Computed values

Crystal  Case  Functional  Remark  Result
initially pristine α-Al$_{2}$O$_{3}$(0001) after substitution of 2 F for each of 0.7 O atoms per nm²  reaction O(surface) + 2 HF(g) → 2 F(surface) + H2O(g), lateral cell area of 1.37 nm²  r2SCAN+rVV10  not checked against measurements  mean energy of reaction for building up this coverage from zero -2.63 eV
monolayer MoS2, after replacing 8.6 S per nm² by O  reaction S(surface) + H2O(g) → O(surface) + H2S(g), 1.40 nm² cell  rev-vdW-DF2//r2SCAN+rVV10  not checked against measurements  mean energy of reaction for building up this coverage from zero 1.30 eV; coverage-averaged reaction energy, 5.7 nm⁻² → this coverage 1.45 eV
clean Al(100) surface after uptake of 18.9 H atoms/nm²  reaction H(g) → H(surface), lateral cell area of 1.27 nm²  rev-vdW-DF2//r2SCAN+rVV10  r2SCAN+rVV10 missed its lab check  mean energy of reaction for building up this coverage from zero -2.40 eV
clean Ni(111) surface after uptake of 14.4 Cl atoms/nm²  reaction 1/2 Cl2(g) → Cl(surface), lateral cell area of 0.62 nm²  RPBE//r2SCAN+rVV10  r2SCAN+rVV10 missed its lab check; a rebuilt layer, which a real surface needn't reach; its electronic state is in doubt  mean energy of reaction for building up this coverage from zero -0.85 eV; coverage-averaged reaction energy, 9.6 nm⁻² → this coverage -0.44 eV
clean (10-10) surface of AlN following HCl adsorption to a coverage of 4.3 molecules/nm²  reaction HCl(g) → HCl(surface, split or whole), lateral cell area of 0.93 nm²  r2SCAN+rVV10  not checked against measurements  mean energy of reaction for building up this coverage from zero -3.58 eV; coverage-averaged reaction energy, 3.2 nm⁻² → this coverage -3.65 eV
initially clean wurtzite ZnO(10-10) surface after adsorption of 0.7 HF molecules per nm²  reaction HF(g) → HF(surface, split or whole), lateral cell area of 1.34 nm²  rev-vdW-DF2//r2SCAN+rVV10  not checked against measurements  mean energy of reaction for building up this coverage from zero -1.32 eV
initially bare bixbyite In2O3(111), after replacing 1.7 O per nm² by S  reaction O(surface) + H2S(g) → S(surface) + H2O(g), lateral cell area of 1.78 nm²  rev-vdW-DF2//r2SCAN+rVV10  not checked against measurements  mean energy of reaction for building up this coverage from zero -1.23 eV; coverage-averaged reaction energy, 0.6 nm⁻² → this coverage -1.22 eV
initially bare Pt(111), after adsorbing 22.5 O per nm²  reaction O(g) → O(surface), 0.80 nm² cell  RPBE//r2SCAN+rVV10  r2SCAN+rVV10 missed its lab check; a rebuilt layer, which a real surface needn't reach; r2SCAN+rVV10's magnetism here may be an artefact  mean energy of reaction for building up this coverage from zero -3.34 eV
initially unpassivated, dimerized silicon (100) in the buckled p(2×2) structure, after adsorbing 1.7 bromine atoms per nm²  reaction HBr(g) → Br(surface) + 1/2 H2(g), lateral cell area of 1.18 nm²  r2SCAN+rVV10  this method missed its lab check on metals  mean energy of reaction for building up this coverage from zero -1.94 eV
β-Si$_{3}$N$_{4}$(0001) surface with NH$_{2}$ and NH densities of 6.0 and 6.0 per nm², after 2.7 HCl per nm² were adsorbed  reaction HCl(g) → HCl(surface, split or whole), lateral cell area of 1.50 nm²  HSE06//r2SCAN+rVV10  not checked against measurements  mean energy of reaction for building up this coverage from zero -1.02 eV; coverage-averaged reaction energy, 1.3 nm⁻² → this coverage -1.14 eV
initially clean rutile TiO$_{2}$(110) with 7.8 O atoms per nm² each replaced by 2 Cl atoms  reaction O(surface) + Cl2(g) → 2 Cl(surface) + 1/2 O2(g), lateral cell area of 1.15 nm²  rev-vdW-DF2//r2SCAN+rVV10  not checked against measurements; a rebuilt layer, which a real surface needn't reach; sensitive to the slab's thickness  mean energy of reaction for building up this coverage from zero 0.49 eV
initially unpassivated, dimerized diamond (100) in the symmetric (2×1) structure, after adsorbing 1.0 oxygen atoms per nm²  reaction 1/2 O2(g) → O(surface), lateral cell area of 1.01 nm²  RPBE//r2SCAN+rVV10  r2SCAN+rVV10 missed its lab check on metals; r2SCAN+rVV10's magnetism here may be an artefact  mean energy of reaction for building up this coverage from zero -1.90 eV
Si$_{0.5}$Ge$_{0.5}$(100)-(2×1) with one H per dimer atom, after Cl substitution of 4.9 H per nm²  reaction H(surface) + 1/2 Cl2(g) → Cl(surface) + 1/2 H2(g), lateral cell area of 1.23 nm²  RPBE//r2SCAN+rVV10  r2SCAN+rVV10 missed its lab check on metals; one random arrangement of the alloy  mean energy of reaction for building up this coverage from zero -1.47 eV
hydroxylated rutile SnO2(110), with 4.7 terminal OH and 4.7 bridging OH per nm², after replacing 0.8 OH per nm² by F  reaction OH(surface) + HF(g) → F(surface) + H2O(g), lateral cell area of 1.29 nm²  rev-vdW-DF2//r2SCAN+rVV10  not checked against measurements; sensitive to the slab's thickness  mean energy of reaction for building up this coverage from zero -0.19 eV
clean Cu(110) surface after uptake of 11.2 S atoms/nm²  reaction S(g) → S(surface), lateral cell area of 0.72 nm²  RPBE//r2SCAN+rVV10  r2SCAN+rVV10 missed its lab check; a rebuilt layer, which a real surface needn't reach  mean energy of reaction for building up this coverage from zero -3.58 eV
initially bare Ru(0001), after adsorbing 4.0 H per nm²  reaction 1/2 H2(g) → H(surface), 0.76 nm² cell  r2SCAN+rVV10  this method missed its lab check  mean energy of reaction for building up this coverage from zero -0.72 eV; coverage-averaged reaction energy, 1.3 nm⁻² → this coverage -0.72 eV
initially pristine TiN (100), with 1.4 N per nm² replaced by O  reaction N(surface) + H2O(g) + 1/2 H2(g) → O(surface) + NH3(g), lateral cell area of 0.71 nm²  rev-vdW-DF2//r2SCAN+rVV10  not checked against measurements  mean energy of reaction for building up this coverage from zero -0.57 eV
initially unpassivated, dimerized germanium (100) in the buckled p(2×2) structure, after adsorbing 9.4 nitrogen atoms per nm²  reaction 1/2 N2(g) → N(surface), lateral cell area of 1.28 nm²  r2SCAN+rVV10  this method missed its lab check on metals; a rebuilt layer, which a real surface needn't reach  mean energy of reaction for building up this coverage from zero 0.06 eV; coverage-averaged reaction energy, 6.2 nm⁻² → this coverage -0.05 eV
clean Mo(110) surface after uptake of 7.2 S atoms/nm²  reaction 1/2 S2(g) → S(surface), lateral cell area of 0.84 nm²  rev-vdW-DF2//r2SCAN+rVV10  r2SCAN+rVV10 missed its lab check  mean energy of reaction for building up this coverage from zero -3.63 eV; coverage-averaged reaction energy, 4.8 nm⁻² → this coverage -3.33 eV
rearranged configuration of the OH-covered amorphous InGaZnO$_{4}$ surface after exchange of 0.9 OH groups per nm² for F  reaction OH(surface) + 1/2 F2(g) → F(surface) + 1/2 O2(g) + 1/2 H2(g), lateral cell area of 1.16 nm²  rev-vdW-DF2//r2SCAN+rVV10  not checked against measurements; one patch of a glass that a learned potential made  mean energy of reaction for building up this coverage from zero -0.64 eV
initially clean InP(110) after adsorption of 4.1 F atoms per nm²  reaction 1/2 F2(g) → F(surface), lateral cell area of 1.47 nm²  rev-vdW-DF2//r2SCAN+rVV10  r2SCAN+rVV10 missed its lab check on metals; a rebuilt layer, which a real surface needn't reach  mean energy of reaction for building up this coverage from zero -3.28 eV; coverage-averaged reaction energy, 2.7 nm⁻² → this coverage -3.15 eV
m-HfO$_{2}$(001) with 7.6 bridging OH nm⁻², after Cl substitution of 0.9 OH nm⁻²  reaction OH(surface) + 1/2 Cl2(g) → Cl(surface) + 1/2 O2(g) + 1/2 H2(g), lateral cell area of 1.05 nm²  HSE06//r2SCAN+rVV10  not checked against measurements  mean energy of reaction for building up this coverage from zero 1.72 eV
4H-SiC(0001), with one OH on each top Si atom, after replacing 3.1 OH per nm² by Cl  reaction OH(surface) + HCl(g) → Cl(surface) + H2O(g), 0.98 nm² cell  RPBE//r2SCAN+rVV10  r2SCAN+rVV10 missed its lab check on metals; on the hexagonally stacked one of this polytype's two terraces; the starting surface has a lower form  mean energy of reaction for building up this coverage from zero 0.51 eV; coverage-averaged reaction energy, 1.0 nm⁻² → this coverage 0.53 eV
clean Rh(100) surface after uptake of 3.5 O atoms/nm²  reaction 1/2 O2(g) → O(surface), lateral cell area of 1.15 nm²  r2SCAN+rVV10  this method missed its lab check; its electronic state is in doubt  mean energy of reaction for building up this coverage from zero -2.33 eV; coverage-averaged reaction energy, 0.9 nm⁻² → this coverage -2.34 eV